monoclinic Li2 Mg1 S6 Y3 [C2/m, #12] was studied in PBEsol, where its average volume per atom equals 19.2 Å³/atom.
NaBaHgBi [F-43m] was studied in PET-OMAD-S (machine-learned potential), where its lowest ω_opt(Γ) (< 0 if imaginary) equals 42.85 cm-1.
Within PBEsol, tetragonal Ag1 Cd1 Cu1 Se4 Si1 [I4̄, #82] is found to have a lowest ω_opt(Γ) (< 0 if imaginary) of 31.90 cm-1.
Within PBEsol, tetragonal Co1 Mn4 Ni4 Pt1 [P4/m, #83] ((001) in-plane biaxial strain of +3%) (remark: not the ground state) is found to have an ε⊥ (normal to the (001) plane) of -3.166 %.
Within vdW-DF-C09, tetragonal Al4 Ba1 [I4/mmm, #139] ((001) in-plane biaxial strain of +1.5%) is found to have a density of states within about 0.2 eV of the Fermi energy of 0.302 states/eV per atom, an E_strain of 3.101 meV/atom and a ⟨σ∥⟩ (tension positive) of 1.305 GPa.
tetragonal Co1 Ge1 O1 S1 [P4/nmm, #129] was studied in r2SCAN (remark: doubtful: it includes the strain energy of another functional's geometry), where its formation energy from the elements equals -0.52 eV/atom.
trigonal Al4 In2 P1 Sb5 [P3m1, #156] (same cell size and shape as In₂Ga₄PSb₅) was studied in PBEsol, where its optical reflectivity at a wavelength of 589 nm equals 41.62 %, its n(589 nm) equals 4.556, its k at 589 nm equals 0.592, its n(193 nm) equals 0.806 and its k at 193 nm equals 2.231.
Within MACE-MPA-0 (machine-learned potential), trigonal Co3 Ge1 Mn2 [P3̄m1, #164] is found to have a single-crystal elastic constant C44 of 81.87 GPa, a Poisson's ratio (Hill) of 0.281, a longitudinal acoustic velocity (polycrystalline average) of 6.142 km s⁻¹, an isotropic aggregate VS of 3.387 km s⁻¹ and a θD from elastic constants of 493.1 K.